Simulation summary

Within r2SCAN+rVV10, monoclinic As16 Ga2 In12 Li1 Mg1 Mn1 (C2, no. 5) is found to have a theoretical band gap of 0.00 eV. triclinic In31 Nb1 Sb1 Sn15 Te16 (P1, no. 1) was studied in r2SCAN+rVV10, where its atomic volume equals 35.7 Å³ per atom. Bi7InS12 (Pm) was studied in r2SCAN+rVV10, where its formation energy per atom equals -0.47 eV atom⁻¹. Within r2SCAN+U, perovskite SmMnO3 is found to have a modulus of rigidity (G) of 75 GPa and an E of 196 GPa. Within DFT-HSE06, ReSb5O12(SO4)4 (P-1) is found to have a theoretical band gap of 2.97 eV. triclinic La1 Mo5 O72 U1 Y35 (P1, no. 1) was studied in DFT-r2SCAN, where its volumetric mass density equals 5.45 g/cm3. rhombohedral Cs12 F16 Hf1 Si1 Te2 (R-3m, no. 166) was studied in r2SCAN+rVV10, where its atomic volume equals 25.4 Å³ per atom. A (112)-oriented surface of monoclinic Ga1 O8 Rh1 V2 (C2/m, no. 12) (on: cation) was studied in r2SCAN+U, where its H2O adsorption energy at a metal or metalloid cation site equals -1.79 eV, its NH3 adsorption energy at a metal or metalloid cation site equals -2.44 eV and its relative energy of adsorption ΔEad(H2O) − ΔEad(NH3) at a surface metal or metalloid ion equals 0.65 eV.